{"formula": "MoTe5O18", "sg": "Pc", "xc": "HSE", "calculated bandgap energy [eV]": 3.08}
{"formula": "K3NaLa4O8", "sg": "R-3m", "xc": "r²SCAN", "net magnetic moment μ [μB/atom]": 0.00}
{"formula": "triclinic N2 O3 Zr3(1-11)", "sg": "P-1", "xc": "r²SCAN", "specific surface energy [J/m²]": 1.08}
{"formula": "rhombohedral Al1 Fe1 La2 O6", "sg": "R-3", "case": "neutral O vacancy (V_{O})", "xc": "r²SCAN+U", "net moment change per monovacancy (ΔM_vac) [μB]": 2}
{"formula": "hexagonal Ge1 Pt2(10-13)", "sg": "P63/mmc", "xc": "r²SCAN", "remark": "perhaps lowered by a distortion", "specific surface energy [J/m²]": 1.26}
{"formula": "hexagonal Co5 Fe1 Ge3", "sg": "P63/mcm", "xc": "r²SCAN", "largest local moment [μB]": 2.84, "saturation magnetisation μ_0M_s [T]": 0.50, "magnitude of the spin polarization at the Fermi level [%]": 36, "lowest energy among non-FM spin configurations, referenced to FM [meV per magnetic atom]": -21}
{"formula": "orthorhombic As1 Nb6 Se2", "sg": "Pnnm", "xc": "r²SCAN", "calculated bandgap energy [eV]": 0.00}
{"formula": "BiInSe2", "sg": "P21/m", "case": "orbitals: Bi In Se", "xc": "r²SCAN+rVV10", "Se p contribution to the monolayer valence band maximum [%]": 53, "monolayer CBM Bi(s) fraction [%]": 0.00, "Bi p contribution to the monolayer conduction band minimum [%]": 52, "monolayer CBM In(s) fraction [%]": 1, "In p contribution to the monolayer conduction band minimum [%]": 20, "monolayer CBM Se(s) fraction [%]": 13}
{"formula": "triclinic Bi12 Mo1 Sb11 Te36", "sg": "P1", "xc": "r²SCAN+rVV10", "remark": "the magnetic order is undecided", "largest local moment [μB]": 2.19, "saturation magnetisation μ_0M_s [T]": 0.02, "lowest energy among non-FM spin configurations, referenced to FM [meV per magnetic atom]": -1}
{"formula": "orthorhombic B4 Cr4 Ga1", "sg": "Immm", "xc": "r²SCAN", "ΔEf [eV atom⁻¹]": -0.33}
{"formula": "tetragonal Cu1 O5 Se1 Th2 Y1", "sg": "P4/nmm", "xc": "HSE", "calculated Eg^dir [eV]": 2.53, "calculated band gap including spin-orbit coupling [eV]": 2.45}
{"formula": "hexagonal Cs4 Mo3 Nb4 O14", "sg": "P-6", "case": "H interstitial (H_{i})", "xc": "the study of a defect (r²SCAN, against HSE06's band edges)", "defect formation enthalpy at mid-gap EF under the growth conditions most favourable to the defect [eV]": 1.88}